Calculated properties

According to PBE, ScGaP2O8 in P-4 (+2% biaxial strain in the (001) plane) has a theoretical band gap of 4.99 eV.
At the revPBE level, FePt2Ni in P4/mmm, No. 123 (uniaxial [001] strain of -2%) shows a net moment of 1.18 μB per atom.
At the PET-OMat-S (machine-learned potential) level, NaLiB2O4 in I-4, No. 82 (uniaxial [110] strain of -3.6%) shows a volume of 8.0 Å³ per atom.
At the PBE level, a freestanding sheet of WMoS2Se2 (biaxial in-plane strain ε = +0.8%) (remark: doubtful) shows an electron affinity of 3.82 eV.
According to SevenNet-l3i5 (machine-learned potential), InGaAl2As2Sb2 in Pm, No. 6 ((001) biaxial strain, ε = -1.2%) has a volume of 27.9 Å³ per atom.
According to MACE-MPA-0 (machine-learned potential), InGaAlAs3 in P3m1, No. 156 ((0001)-plane biaxial strain: -4.5%, cell clamped out of plane) has an energy relative to the unstrained cell of 53.75 meV/atom and a mean in-plane stress, positive in tension of -8.297 GPa.
At the LDA level, CsHgSb in P6_3/mmc, No. 194 (remark: without LO-TO splitting) shows a top optical phonon of 131 cm⁻¹.
At the LDA level, ordered Ge0.5Sn0.5O2 in Cmmm, No. 65 (remark: without LO-TO splitting) shows a top optical phonon of 797 cm⁻¹.